rev-vdW-DF2 run on CH3N(CH3)CH2CN(CH3)CH3 on Ni(111) finished: net Bader charge on the adsorbate = -0.25 e, work function change on adsorption (one adsorbate per 0.85 nm²) = -1.90 eV, highest harmonic wavenumber of the adsorbate = 3004 cm-1
rev-vdW-DF2 run on O(ads) on CoSi(100), Co/Si-terminated finished: net Bader charge on the adsorbate = -1.49 e, work function change on adsorption (one adsorbate per 1.17 nm²) = 0.11 eV, highest harmonic wavenumber of the adsorbate = 539 cm-1
rev-vdW-DF2 run on CHCHCHCHCH on Ru(10-11) finished: net Bader charge on the adsorbate = -0.93 e, work function change on adsorption (one adsorbate per 0.93 nm²) = -0.77 eV, highest harmonic wavenumber of the adsorbate = 3006 cm-1
rev-vdW-DF2 run on AlCl3I adsorbed on the (110) facet of Al3Ti with Al as the terminating layer (remark: some starts fell apart, so it may be short-lived) finished: net Bader charge on the adsorbate = -0.87 e, work function change on adsorption (one adsorbate per 1.4 nm²) = 0.69 eV, highest harmonic wavenumber of the adsorbate = 538 cm-1